Calculated properties

| Crystal | Case | Theory | Remark | Apparent activation energy relative to the separated reactants [eV] | Reaction barrier from the adsorbed state [eV] | ΔETS, inhibited minus uninhibited surface, each at its best site [eV] |
|---|---|---|---|---|---|---|
| amorphous SiO2 with 4.1×10¹⁴ OH/cm² | reaction O-H* + Hf(MeCp)2Me(OMe) → O-Hf(MeCp)2(OMe)* + CH4 (Hf(MeCp)2Me(OMe) = methoxo(methyl)bis(methylcyclopentadienyl)hafnium) at a full inhibitor layer of trimethoxy(propyl)silane (bound by Si(nPr)(OMe)3 + H* → SiC5H13O2* + CH4O; 2.8 per nm²), 1.45 nm² cell | r2SCAN+rVV10 | not checked against measurements; a structure isn't fully relaxed; from a constrained structure, not a true saddle; one patch of a glass that a learned potential made; the slab has a lower form | 3.45 | 4.14 | 4.18 |